DFT results

r²SCAN+rVV10//rev-vdW-DF2 predicts that the RuH2(PF3)2/Ru(0001) adsorption system (remark: the same calculation in rev-vdW-DF2 missed its lab check; a ligand is bound by another atom than usual) has an E_form using solid Ru and HF, PH3 and H2 gases as references of -6.54 eV. RPBE//rev-vdW-DF2 gives CH3N(CH3)CHCN(CH3)CH3 adsorbed on Co(0001) (remark: the same calculation in rev-vdW-DF2 missed its lab check) a formation energy E_f with respect to gaseous CH4, NH3 and H2 of 8.57 eV. r2SCAN gives interstitial H near the interface of amorphous SiO2 on amorphous InGaZnO4 (6.0 Å into the amorphous InGaZnO4 from interface 2, bonded to 1 O at charge +1, bonded to 1 In + 1 Zn at charge -1, Fermi level at the VBM of amorphous InGaZnO4, against H2 molecules) (remark: one site in one model; not converged with the cell's size; not checked against measurements) a ΔH_f (q = -1) of 3.09 eV. optB88-vdW//rev-vdW-DF2 gives the BHN(CH3)2/Mo(321) adsorption system (remark: the same calculation in rev-vdW-DF2 missed its lab check) a formation energy ΔE_f with respect to gaseous BH3, NH3, CH4 and H2 of -1.66 eV.